| formula | space group | theory | R(450 nm) [%] | R(550 nm) [%] | R(633 nm) [%] | R(650 nm) [%] |
|---|---|---|---|---|---|---|
| SnAl₂Ti₅ | I4/mmm | r2SCAN | 52 | 51 | 53 | 54 |